tetragonal In₄Sn₂SeS in #82 by DFT (PBEsol) → E_f -0.18 eV per atom
trigonal Pd₃AgCu₂ in #164 by optB88-vdW → E_f -0.07 eV per atom